HSE06 predicts that a substitutional nickel impurity at the aluminum site in α-Al₂O₃ (energetically preferred configuration in each charge state) (remark: not checked against measurements) has a lowest principal value of the elastic dipole (positive if it expands the crystal) (charge +1, Fermi level at the valence band top) of -3.3 eV, a middle principal value of the elastic dipole (positive if it expands the crystal) (charge +1, Fermi level at the valence band top) of -3.3 eV and a highest principal value of the elastic dipole (positive if it expands the crystal) (charge +1, Fermi level at the valence band top) of 4.7 eV. rev-vdW-DF2 gives Al(CH₃)Cl* → AlCl* + CH₃* on Rh(111) (remark: this method missed its lab check) an activation barrier from the adsorbed reactant of 0.17 eV.